Compound & Space group & Case & Theory & Density of states within about 0.4 eV of the Fermi energy [states/eV per atom] \\
\hline
Ba2Cu3PdSb4 & C222 & Sb-site Sn (site 2 of 3), 1/12 substitution & DFT (r2SCAN) & 0.379 \\